DFT results

Within ωB97X-D3(BJ), the product complex of the gas-phase ligand exchange MoF6 + In(CH3)3 → Mo(CH3)F5 + In(CH3)2F (singlet) is found to have an interatomic distance R(Mo-F) for the bond cleaved during the reaction of 2.05 Å, a molybdenum-fluorine bond order from Mayer analysis for the bond that the reaction breaks of 0.53, an interatomic distance R(In-C) for the bond cleaved during the reaction of 4.57 Å, an indium-carbon bond order from Mayer analysis for the bond that the reaction breaks of 0.00, a molybdenum–carbon distance for the bond that the reaction forms of 2.13 Å and a Mayer bond index of the Mo-C bond that the reaction creates of 1.10. Within r²SCAN on HSE06 geometries, substitutional Mg on the Ga site adjacent to a Ga interstitial in β-Ga$_{2}$O$_{3}$ (charge +1, spin 1/2, on the Ga site with 6 O at a mean 2.00 Å, about C1 symmetry, nucleus: Mg with 6 O at 2.01 to 2.17 Å, part of the defect, 3.22 Å from the atom with the most spin) (remark: this charge is never the stable one) is found to have a Voronoi atomic spin population ρ of 0.000 electrons. Within RPBE//r²SCAN+rVV10, the etch reaction PdCl2(s) + 2 N2H4(g) → PdCl2(N2H4)2(g) of bulk solid PdCl$_{2}$ in Pnnm (remark: only r2SCAN+rVV10 has a lab check's verdict) is found to have an overall reaction energy per atom removed of -1.64 eV. Within HSE, substitutional Co on the Al site in corundum (Al$_{2}$O$_{3}$) (charge -1, spin 3/2, about C3 symmetry, nucleus: Al with 6 O at 1.86 to 1.98 Å, 3.44 Å from the atom with the most spin, mean of 3 alike) (remark: the isotropic part lacks core polarization) is found to have a smallest-magnitude principal component of A(²⁷Al) of 0.16 MHz, an intermediate-magnitude principal value of the ²⁷Al hyperfine tensor of 0.31 MHz and a ²⁷Al principal hyperfine constant A$_{ii}$ (largest in magnitude) of 1.80 MHz.